Task: estimate the harmonic transition-state theory on optB88-vdW//rev-vdW-DF2 result for the surface reaction SiH2I2(ads) → SiH2I(ads) + I(ads) on Ni/Si-terminated NiSi(111) initially covered with CO at 8.6 per nm² (supercell area of 1.16 nm²) (remark: the same calculation in rev-vdW-DF2 missed its lab check on clean surfaces' barriers; the surface itself rearranges; the layer rearranges into a higher form than its reference, and a lower one may exist).
Answer: log10 of the reverse rate coefficient in s⁻¹ per surface site at 300 °C, for unit coverages of the reacting species -8.0

Task: estimate the r2SCAN meta-GGA result for one impact of a neutral 5 eV H atom on monolayer of WSe2 (incident along the normal, on a line that passes 0.51 Å from Se at the top and 1.48 Å from W 1.7 Å below the top, slab at 0 K, at the moment of the greatest force on the projectile) (remark: not checked against measurements; one trajectory, not a mean).
Answer: potential energy referenced to the undisturbed surface and a distant projectile 3.63 eV

Q: What does HISS give for hafnium-site strontium (Sr(Hf)) in ordered Hf0.5Zr0.5O2 [Pc] (overall spin moment 1 μB when the defect charge is -1, 0 μB when it is -2) (remark: one charge is never the lowest (negative U); this method missed its lab check)?
A: The (-/2-) CTL above the VBM is 1.49 eV and the (-/2-) CTL below the CBM is 5.00 eV.

Task: estimate the ωB97M-V//ωB97X-D3(BJ) result for the gas-phase dissociation ZrCl3(hmds)⁺ → ZrCl3⁺ + hmds (hmds: bis(trimethylsilyl)amido) (remark: not checked against measurements).
Answer: fragmentation energy at 0 K 3.74 eV

Task: estimate the r2SCAN+rVV10 result for a C atom (bonded to 2 H, O and C) of intact adsorbed EtOH on bare a-Al2O3 (adsorbed at a surface density of 0.90 × 10¹⁴ per cm²) (remark: one small patch, and a learned potential made the glass; at best metastable, as a reacted form is lower).
Answer: bonded C–H distance 1.09 Å, bonded C–O distance 1.46 Å, r(C-C) 1.51 Å and z coordinate relative to the highest non-hydrogen atom of the slab without adsorbate 1.9 Å

Task: estimate the HSE06 on r2SCAN geometries result for Rh substituting for Si at an undissociated screw dislocation in Si [Fd-3m] (Burgers vector 1/2⟨110⟩, line along ⟨110⟩, core structure: glide set, reconstructed with a double period, one defect per 15.4 Å of line) (remark: the same calculation in r2SCAN missed its lab check).
Answer: defect–dislocation binding energy at midgap EF, q = -1 at the core and q = +1 in the bulk, positive for attraction 1.19 eV, defect–dislocation interaction energy at defect charge q = 0, with attraction counted as positive 0.85 eV and defect–dislocation interaction energy at defect charge q = -1, with attraction counted as positive 1.50 eV

Task: estimate the r2SCAN+rVV10 result for the band of the bend of OH bonded to three Hf (mixed with the bend of OH bonded to two Hf; the lower in wavenumber of 2 such; one mode per cell) at the reacting site before the step O-H* + O-HfCl3* → (O)2HfCl2* + HCl (earlier: HfCl4 binds at O-H and loses Cl as HCl; one surface proton had also moved) on hydroxylated m-HfO2(001) with 7.6 bridging OH/nm² (1.1 nm² surface cell) (remark: less sure, as it couples to atoms that were held).
Answer: contrib. of named motion to band 40 %

Q: What does r2SCAN+rVV10 give for a bilayer of ZrSSe (S-Zr-Se from the bottom) on GaSe with its upper layer shifted 5/12 of the cell's long diagonal from AbbA AbC stacking (sites lettered from the bottom, anions in capitals, strained to a common lattice, AbbA BcA is at 1/3) (remark: not checked against measurements)?
A: The stacking energy relative to AbbA BcA is 9.33 meV per unit cell, the perpendicular distance between facing atomic planes of neighbouring layers is 3.211 Å and the potential step ΔV (upper minus lower vacuum) is -115.1 mV.

Task: estimate the r2SCAN + one-dimensional multiphonon theory with HSE06 coupling result for the boron interstitial (B(i)) in α-quartz SiO2 (total magnetization (μB): 0 for q = +1, 1 for q = 0, metastable minimum for q = +1) (remark: one charge is never the lowest (negative U); other routes probably dominate; such values missed their lab check badly, and real capture can be far faster).
Answer: σp (direct multiphonon, 300 K, q = 0) 1e-22 cm²

Task: estimate the PBEsol ΔSCF on r2SCAN geometries result for a Hf atom (bonded to 6 O at 1.98 to 2.69 Å and 1 F at 2.13 Å; bonded to the added F; 3.0 Å into the monoclinic HfO2(010) from the electrode's outer plane) at interstitial F (1.9 Å into the monoclinic HfO2(010) from the electrode's outer plane) in a stack of monoclinic HfO2(010) between Pt(111) electrodes (remark: atoms' shifts narrowly missed their lab check; one small model of the interface; the shift's zero is unsure by a few tenths of an eV; the frozen core made Hf's shifts 21% too large in test molecules).
Answer: hafnium 4f core-electron binding energy relative to its average between 3 and 5.5 Å from the metal in defect-free monoclinic HfO2(010) -0.16 eV, initial-state contribution to the Hf 4f core-level shift relative to the average line 3 to 5.5 Å from the metal in defect-free monoclinic HfO2(010) 0.02 eV and final-state part of the Hf 4f CLS vs. the mean line in pristine m-HfO2(010) at 3–5.5 Å from the metal -0.18 eV

Task: estimate the HISS result for a zirconium vacancy defect (v(Zr)) in zircon-type ZrSiO4 (overall spin moment 2 μB when the defect charge is +2, 1 μB when it is +1) (remark: such values missed their lab check).
Answer: emission linewidth at 0 K for electron capture by the +2 charge state 0.64 eV

Task: estimate the ωB97M-V/SMD//B3LYP-D4 result for the aqueous cleavage of the Ga-N bond of GaF2(H2O)-NHGa(OH)2(H2O) (a cluster model of GaN) by OH⁻ (3 further explicit waters, etchant at 1 mol/L, hydrolysis) (remark: this method missed its lab check; includes the metal's uptake of water; the metal may hold too few waters; forms with a further bridge, which can be much lower, were left out).
Answer: Gibbs free energy of the reactant complex relative to the separated reactants at 25 °C -59.2 kJ mol⁻¹, free energy change from the separate reactants to the Ga-N bond-breaking transition state at 25 °C -6.7 kJ mol⁻¹ and ΔG(separated reactants → product complex) at 25 °C -70.2 kJ mol⁻¹